Au replacing Hf (Au_{Hf}) in m-HfO2 (net spin 0 μB at charge +1 and 1 μB at charge 0, in a metastable form at charge 0) was studied in r2SCAN (remark: one charge is never the lowest (negative U)), where its mass-weighted lattice relaxation ΔQ between the +1 and 0 charge states equals 2.16 amu^½ Å and its peak atomic displacement for the +1/0 charge-state pair equals 0.24 angstrom. Au replacing Si (Au_{Si}) in β-Si3N4 (net spin 1 μB at charge -2 and 0 μB at charge -3) was studied in HISS, where its mass-weighted lattice relaxation ΔQ between the -2 and -3 charge states equals 7.17 amu^½ Å and its peak atomic displacement for the -2/-3 charge-state pair equals 0.48 angstrom.